| formula | space group | system | method | theoretical band gap [eV] |
|---|---|---|---|---|
| Y2K2Se3S | Cm, No. 8 | - | HSE06 hybrid DFT | 2.95 |
| Zr5Zn | P-62m | +2.25% shear strain between [1-100] and [11-20] | r2SCAN meta-GGA | 0.00 |